Computed values

r²SCAN run on Ba3Si2As4 (space group C2/c) finished: formation enthalpy = -1.0 eV atom⁻¹